DFT-r2SCAN run on Zr2NbPt (space group P4/mmm) finished: mean Bader charge (Zr) = 1.19 e, mean Bader charge (Nb) = -0.30 e, mean Bader charge (Pt) = -2.07 e